Calculated properties

[r2SCAN] NaCuF₃ in Pnma, #62, (001) slab, 5.4 Å thick: largest atomic spin magnetic moment = 0.771 μB
[PET-OMAD-S (machine-learned potential)] TaNb2Si4Ge2 in P1: bulk elastic modulus = 163 GPa
[MACE-MPA-0 (machine-learned potential)] TaMn in Pm3̄m, #221, (110) slab, 6.4 Å thick: γ_surf = 2.54 J m-2
[PET-OMat-S (machine-learned potential)] Mg4ZnSe5 in I-4m2, (100) surface, 6.2 Å film: γ_surf = 0.44 J m-2
[PBEsol] In₉Sn₂Bi in P4/mmm, #123: electronic density of states near the Fermi level (within about 0.4 eV) = 0.504 states/eV per atom
[GFN1-xTB (tight binding)] 4H-NbSe2 in P-6m2, Br substituting for Se (site 1 of 4), 1 in 24 (remark: doubtful: it relaxed to a cell whose proportions differ from the given one's by over 8%): electronic density of states near the Fermi level (within about 0.4 eV) = 1.084 states/eV per atom
[LDA] Ba₂ScAgO₄ in P4/mmm, #123, calcium-for-scandium substitution (Ca_Sc), on 1 of 4 sublattice sites (remark: doubtful: it includes the strain energy of another functional's geometry): energy of substitution = 4.45 eV
[r2SCAN] Ca₅PdAg₄ in P4/mmm, #123, (110) slab, 7.6 Å thick: mean nearest-neighbor separation = 3.058 angstrom, z_max − z_min of the slab's atomic positions = 5.223 angstrom, closest atom–atom distance = 2.867 angstrom
[revTPSS] MgSn₄Te₅ in R3̄m, #166, (112̄0) slab, 8.8 Å thick: EA = 3.81 eV
[HSE06] TiCrAs in P6̄2m, #189, aluminum-for-arsenic substitution (Al_As) (next to 6 Cr and 3 Ti), on 1 of 9 sublattice sites: electronic density of states near the Fermi level (within about 0.4 eV) = 0.348 states/eV per atom, spin polarization P close to the Fermi level = -73.84 %, largest atomic spin magnetic moment = 1.754 μB
[PBEsol] BaCuCrAs₂ in I4̄m2, #119, (100) slab, 4.1 Å thick: γ_surf = 0.84 J m-2
[r2SCAN+D3(BJ)] TaZrS₄ in P2/m, #10, neutral zirconium vacancy (V_Zr), 24 atoms per supercell, pure elements as reference: E_f = 5.04 eV
[r2SCAN] CaCu₂Al₂ in I4/mmm, #139, (100) slab, 4.1 Å thick: γ_surf = 1.16 J m-2
[rev-vdW-DF2] γ′-GaSe: theoretical bandgap energy = 0.54 eV [experimental value: GaSe (phase not stated): band gap = 2.13 eV (single crystal, 10 K, from exciton series, V1-C1 transition, optical exciton spectra)]
[r2SCAN+D3(BJ)-ATM] LaAu3In4 in P4/mmm, neutral In interstitial, 32-atom cell: electronic density of states near the Fermi level (within about 0.4 eV) = 0.342 states/eV per atom
[r2SCAN] NaGaPH in Cmc2₁, #36: volume = 17.0 Å^3/atom